Computed values

[optB88-vdW//rev-vdW-DF2] RuCl₂(CO)₃* dissociation to RuCl(CO)₃* + Cl* on CO/Ru(0001) with 7.9 CO species/nm², cell cross-section 1.02 nm^2 (remark: the same calculation in rev-vdW-DF2 missed its lab check on clean surfaces' barriers): intrinsic activation energy of the surface step, from the adsorbed reactant = 0.21 eV, transition-state energy relative to the gas-phase reactant = -2.16 eV, ΔE_TS relative to the clean surface (gas-phase reference for both) = 2.56 eV